Simulation summary

We ran a learned potential, on a structure that the potential relaxed and DFT didn't on InGaMoO6 (P321) and found that its volume by a learned potential, on a structure that it relaxed and DFT didn't is 11.03 Å³ per atom, its formation energy by a learned potential, on a structure that it relaxed and DFT didn't is -1.976 eV per atom and its energy above rivals by a learned potential, on a structure that it relaxed and DFT didn't is 60 meV per atom.
When Nd6Bi2O7 (P-4m2) is calculated with a learned potential, on a structure that the potential relaxed and DFT didn't, the volume by a learned potential, on a structure that it relaxed and DFT didn't is 19.82 Å³ per atom, the formation energy by a learned potential, on a structure that it relaxed and DFT didn't is -3.128 eV per atom and the energy above rivals by a learned potential, on a structure that it relaxed and DFT didn't is 52 meV per atom.
We ran a learned potential, on a structure that the potential relaxed and DFT didn't on Nd2Cd3Zn3Ge3 (P-62m) and found that its volume by a learned potential, on a structure that it relaxed and DFT didn't is 20.44 Å³ per atom, its formation energy by a learned potential, on a structure that it relaxed and DFT didn't is -0.340 eV per atom and its energy above rivals by a learned potential, on a structure that it relaxed and DFT didn't is 87 meV per atom.
We ran a learned potential, on a structure that the potential relaxed and DFT didn't on Nb6NiGe (Pm-3) and found that its volume by a learned potential, on a structure that it relaxed and DFT didn't is 16.47 Å³ per atom, its formation energy by a learned potential, on a structure that it relaxed and DFT didn't is -0.155 eV per atom and its energy above rivals by a learned potential, on a structure that it relaxed and DFT didn't is 93 meV per atom.
When Ba3GaN3H2 (P21) is calculated with a learned potential, on a structure that the potential relaxed and DFT didn't, the volume by a learned potential, on a structure that it relaxed and DFT didn't is 17.98 Å³ per atom, the formation energy by a learned potential, on a structure that it relaxed and DFT didn't is -0.651 eV per atom and the energy above rivals by a learned potential, on a structure that it relaxed and DFT didn't is 29 meV per atom.
We ran a learned potential, on a structure that the potential relaxed and DFT didn't on W6ReRu (I4/mmm) and found that its volume by a learned potential, on a structure that it relaxed and DFT didn't is 15.43 Å³ per atom, its formation energy by a learned potential, on a structure that it relaxed and DFT didn't is 0.109 eV per atom and its energy above rivals by a learned potential, on a structure that it relaxed and DFT didn't is 130 meV per atom.
We ran a learned potential, on a structure that the potential relaxed and DFT didn't on Sr2Sc4SiS5 (P2/m) and found that its volume by a learned potential, on a structure that it relaxed and DFT didn't is 20.56 Å³ per atom, its formation energy by a learned potential, on a structure that it relaxed and DFT didn't is -1.952 eV per atom and its energy above rivals by a learned potential, on a structure that it relaxed and DFT didn't is 63 meV per atom.
We ran a learned potential, on a structure that the potential relaxed and DFT didn't on Re3C (R-3m) and found that its volume by a learned potential, on a structure that it relaxed and DFT didn't is 12.38 Å³ per atom, its formation energy by a learned potential, on a structure that it relaxed and DFT didn't is 0.355 eV per atom and its energy above rivals by a learned potential, on a structure that it relaxed and DFT didn't is 389 meV per atom.
We ran a learned potential, on a structure that the potential relaxed and DFT didn't on Ba6Ga2N6HBr (P1) and found that its volume by a learned potential, on a structure that it relaxed and DFT didn't is 23.68 Å³ per atom, its formation energy by a learned potential, on a structure that it relaxed and DFT didn't is -0.828 eV per atom and its energy above rivals by a learned potential, on a structure that it relaxed and DFT didn't is 52 meV per atom.
When CaHoRuH6 (F-43m) is calculated with a learned potential, on a structure that the potential relaxed and DFT didn't, the volume by a learned potential, on a structure that it relaxed and DFT didn't is 9.73 Å³ per atom, the formation energy by a learned potential, on a structure that it relaxed and DFT didn't is -0.571 eV per atom and the energy above rivals by a learned potential, on a structure that it relaxed and DFT didn't is 52 meV per atom.
We ran a learned potential, on a structure that the potential relaxed and DFT didn't on K3IrB (P4/nmm) and found that its volume by a learned potential, on a structure that it relaxed and DFT didn't is 39.34 Å³ per atom, its formation energy by a learned potential, on a structure that it relaxed and DFT didn't is -0.053 eV per atom and its energy above rivals by a learned potential, on a structure that it relaxed and DFT didn't is 34 meV per atom.
When HfAsTe (P4/nmm) is calculated with a learned potential, on a structure that the potential relaxed and DFT didn't, the volume by a learned potential, on a structure that it relaxed and DFT didn't is 22.65 Å³ per atom, the formation energy by a learned potential, on a structure that it relaxed and DFT didn't is -0.874 eV per atom and the energy above rivals by a learned potential, on a structure that it relaxed and DFT didn't is 101 meV per atom.
We ran a learned potential, on a structure that the potential relaxed and DFT didn't on Zn2In (P63/mmc) and found that its volume by a learned potential, on a structure that it relaxed and DFT didn't is 18.47 Å³ per atom, its formation energy by a learned potential, on a structure that it relaxed and DFT didn't is 0.052 eV per atom and its energy above rivals by a learned potential, on a structure that it relaxed and DFT didn't is 52 meV per atom.
When FeBe2B2 (C2/m) is calculated with a learned potential, on a structure that the potential relaxed and DFT didn't, the volume by a learned potential, on a structure that it relaxed and DFT didn't is 8.13 Å³ per atom, the formation energy by a learned potential, on a structure that it relaxed and DFT didn't is 0.014 eV per atom and the energy above rivals by a learned potential, on a structure that it relaxed and DFT didn't is 208 meV per atom.
We ran a learned potential, on a structure that the potential relaxed and DFT didn't on Ti6GaSbH2 (Fm-3m) and found that its volume by a learned potential, on a structure that it relaxed and DFT didn't is 13.68 Å³ per atom, its formation energy by a learned potential, on a structure that it relaxed and DFT didn't is -0.431 eV per atom and its energy above rivals by a learned potential, on a structure that it relaxed and DFT didn't is 22 meV per atom.
When K2SeS4 (P212121) is calculated with a learned potential, on a structure that the potential relaxed and DFT didn't, the volume by a learned potential, on a structure that it relaxed and DFT didn't is 30.51 Å³ per atom, the formation energy by a learned potential, on a structure that it relaxed and DFT didn't is -0.624 eV per atom and the energy above rivals by a learned potential, on a structure that it relaxed and DFT didn't is 79 meV per atom.
We ran a learned potential, on a structure that the potential relaxed and DFT didn't on ScZrNb13 (P3m1) and found that its volume by a learned potential, on a structure that it relaxed and DFT didn't is 18.38 Å³ per atom, its formation energy by a learned potential, on a structure that it relaxed and DFT didn't is 0.067 eV per atom and its energy above rivals by a learned potential, on a structure that it relaxed and DFT didn't is 70 meV per atom.
We ran a learned potential, on a structure that the potential relaxed and DFT didn't on LaMo2Be2B4 (Immm) and found that its volume by a learned potential, on a structure that it relaxed and DFT didn't is 11.36 Å³ per atom, its formation energy by a learned potential, on a structure that it relaxed and DFT didn't is -0.392 eV per atom and its energy above rivals by a learned potential, on a structure that it relaxed and DFT didn't is 78 meV per atom.
When Mg5Si3 (P63/mcm) is calculated with a learned potential, on a structure that the potential relaxed and DFT didn't, the volume by a learned potential, on a structure that it relaxed and DFT didn't is 19.09 Å³ per atom, the formation energy by a learned potential, on a structure that it relaxed and DFT didn't is -0.024 eV per atom and the energy above rivals by a learned potential, on a structure that it relaxed and DFT didn't is 167 meV per atom.
When Ta3C2 (P3m1) is calculated with a learned potential, on a structure that the potential relaxed and DFT didn't, the volume by a learned potential, on a structure that it relaxed and DFT didn't is 12.82 Å³ per atom, the formation energy by a learned potential, on a structure that it relaxed and DFT didn't is -0.525 eV per atom and the energy above rivals by a learned potential, on a structure that it relaxed and DFT didn't is 214 meV per atom.
We ran a learned potential, on a structure that the potential relaxed and DFT didn't on Tc2CuIn8 (P4/mmm) and found that its volume by a learned potential, on a structure that it relaxed and DFT didn't is 22.28 Å³ per atom, its formation energy by a learned potential, on a structure that it relaxed and DFT didn't is -0.022 eV per atom and its energy above rivals by a learned potential, on a structure that it relaxed and DFT didn't is 17 meV per atom.
When MgAl2As2Te2Se2 (P-3m1) is calculated with a learned potential, on a structure that the potential relaxed and DFT didn't, the volume by a learned potential, on a structure that it relaxed and DFT didn't is 25.79 Å³ per atom, the formation energy by a learned potential, on a structure that it relaxed and DFT didn't is -0.701 eV per atom and the energy above rivals by a learned potential, on a structure that it relaxed and DFT didn't is 56 meV per atom.
When Sc3Pt2AuSiAs2 (Imm2) is calculated with a learned potential, on a structure that the potential relaxed and DFT didn't, the volume by a learned potential, on a structure that it relaxed and DFT didn't is 18.97 Å³ per atom, the formation energy by a learned potential, on a structure that it relaxed and DFT didn't is -1.007 eV per atom and the energy above rivals by a learned potential, on a structure that it relaxed and DFT didn't is 190 meV per atom.
We ran a learned potential, on a structure that the potential relaxed and DFT didn't on Sc3Sb2Te3 (I4/mmm) and found that its volume by a learned potential, on a structure that it relaxed and DFT didn't is 26.11 Å³ per atom, its formation energy by a learned potential, on a structure that it relaxed and DFT didn't is -1.078 eV per atom and its energy above rivals by a learned potential, on a structure that it relaxed and DFT didn't is 71 meV per atom.
We ran a learned potential, on a structure that the potential relaxed and DFT didn't on Na2Ba3ZrP2O8F6 (R-3) and found that its volume by a learned potential, on a structure that it relaxed and DFT didn't is 15.98 Å³ per atom, its formation energy by a learned potential, on a structure that it relaxed and DFT didn't is -3.344 eV per atom and its energy above rivals by a learned potential, on a structure that it relaxed and DFT didn't is 90 meV per atom.
We ran a learned potential, on a structure that the potential relaxed and DFT didn't on Hg4CdGa2S2Cl6 (P-1) and found that its volume by a learned potential, on a structure that it relaxed and DFT didn't is 26.73 Å³ per atom, its formation energy by a learned potential, on a structure that it relaxed and DFT didn't is -0.858 eV per atom and its energy above rivals by a learned potential, on a structure that it relaxed and DFT didn't is 48 meV per atom.
We ran a learned potential, on a structure that the potential relaxed and DFT didn't on W2Tc3Al (P4/mmm) and found that its volume by a learned potential, on a structure that it relaxed and DFT didn't is 14.66 Å³ per atom, its formation energy by a learned potential, on a structure that it relaxed and DFT didn't is -0.215 eV per atom and its energy above rivals by a learned potential, on a structure that it relaxed and DFT didn't is -14 meV per atom.
When LiBa2ZrBP2O11 (P63/m) is calculated with a learned potential, on a structure that the potential relaxed and DFT didn't, the volume by a learned potential, on a structure that it relaxed and DFT didn't is 14.37 Å³ per atom, the formation energy by a learned potential, on a structure that it relaxed and DFT didn't is -3.095 eV per atom and the energy above rivals by a learned potential, on a structure that it relaxed and DFT didn't is 92 meV per atom.
We ran a learned potential, on a structure that the potential relaxed and DFT didn't on YCu2Zn (P63/mmc) and found that its volume by a learned potential, on a structure that it relaxed and DFT didn't is 17.05 Å³ per atom, its formation energy by a learned potential, on a structure that it relaxed and DFT didn't is -0.272 eV per atom and its energy above rivals by a learned potential, on a structure that it relaxed and DFT didn't is 15 meV per atom.
We ran a learned potential, on a structure that the potential relaxed and DFT didn't on ScIrAl2 (Fm-3m) and found that its volume by a learned potential, on a structure that it relaxed and DFT didn't is 15.18 Å³ per atom, its formation energy by a learned potential, on a structure that it relaxed and DFT didn't is -0.732 eV per atom and its energy above rivals by a learned potential, on a structure that it relaxed and DFT didn't is 201 meV per atom.
We ran a learned potential, on a structure that the potential relaxed and DFT didn't on BaLa2NbN4F (I4/mcm) and found that its volume by a learned potential, on a structure that it relaxed and DFT didn't is 16.41 Å³ per atom, its formation energy by a learned potential, on a structure that it relaxed and DFT didn't is -1.791 eV per atom and its energy above rivals by a learned potential, on a structure that it relaxed and DFT didn't is 39 meV per atom.
We ran a learned potential, on a structure that the potential relaxed and DFT didn't on Li4C3 (C2/m) and found that its volume by a learned potential, on a structure that it relaxed and DFT didn't is 9.64 Å³ per atom, its formation energy by a learned potential, on a structure that it relaxed and DFT didn't is -0.106 eV per atom and its energy above rivals by a learned potential, on a structure that it relaxed and DFT didn't is 11 meV per atom.